DFT results

Li4Co5O10 (C2/m) by DFT (r2SCAN) (remark: the magnetic order is undecided) -> magnetic moment 0.05 Bohr magnetons per atom
rutile PdF2 by DFT (PBE) -> calculated density 5.51 g/cm³, E_coh per atom 3.12 eV per atom; vs measured: density = 5.76 g/cm³ (tetragonal, 298 K); PdF2 (phase not stated): cohesive energy = 3.46 eV per atom (heats of formation)
Sc2PtSi2 (C2/m) by DFT (r2SCAN) -> magnetic moment 0.10 Bohr magnetons per atom
LiCuO2 (C2/m) by DFT (r2SCAN) -> calculated density 4.58 g/cm³, E_coh per atom 4.04 eV per atom